First-principles data

formula, theory, remark, result
aluminum (100) covered by MgPd (100), r2SCAN+rVV10, -, interface separation energy 3.48 J/m²; minimum distance across the interface d_min 2.37 angstrom; contact potential difference 0.209 eV
Mo5Ge3 (110) covered by aluminum (111), r2SCAN+rVV10, -, interface separation energy 3.29 J/m²; minimum distance across the interface d_min 2.60 angstrom; contact potential difference -0.386 eV
PtAl (100) covered by rhodium silicide (100), r2SCAN+rVV10, -, interface separation energy 3.69 J/m²; minimum distance across the interface d_min 2.45 angstrom; contact potential difference 0.0864 eV
"nickel(II) sulfide (11-20) covered by NbIr (101), lattice match 2", r2SCAN+rVV10, -, interface separation energy 3.13 J/m²; minimum distance across the interface d_min 2.39 angstrom; contact potential difference -1.39 eV
ruthenium monosilicide (100) covered by erbium antimonide (100), r2SCAN+rVV10, this method failed a lab check: work of separation, interface separation energy 1.97 J/m²
"copper (111) covered by Mo2GaC (0001), lattice match 2", r2SCAN+rVV10, -, interface separation energy 4.25 J/m²; minimum distance across the interface d_min 2.50 angstrom; contact potential difference 0.0149 eV
"P42/mnm RuO2(110) on Pm-3m Sr3SnO(110), fit 2", r2SCAN+rVV10, -, interface separation energy 1.98 J/m²; minimum distance across the interface d_min 2.36 angstrom; contact potential difference 3.94 eV
chromium (110)/lithium tantalate (10−10) (lithium niobate type), r2SCAN+rVV10, this method failed a lab check: a work of adhesion's change between two substrates, work of interfacial separation per unit area 1.88 J/m²; adhesion work (no more than twice the surface energy of the metal) 1.88 J/m²; contact angle (CA) 114 deg
TmTl (110) covered by molybdenum (110), r2SCAN+rVV10, -, interface separation energy 3.29 J/m²; minimum distance across the interface d_min 2.90 angstrom; contact potential difference 0.782 eV
hexagonal silicon nitride (10-10) covered by silver hexafluoroantimonate (110), r2SCAN+rVV10, -, interface separation energy 1.98 J/m²; minimum distance across the interface d_min 1.59 angstrom; interfacial dipole energy 0.350 eV
hexagonal boron nitride (0001) covered by SrMg2N2 (10-11), r2SCAN+rVV10, -, interface separation energy 0.342 J/m²; minimum distance across the interface d_min 2.82 angstrom; interfacial dipole energy 0.522 eV
R-3m CuRhO2(10-14) on Fm-3m BaS(100), r2SCAN+rVV10, -, interface separation energy 1.09 J/m²; minimum distance across the interface d_min 2.16 angstrom; interfacial dipole energy 2.37 eV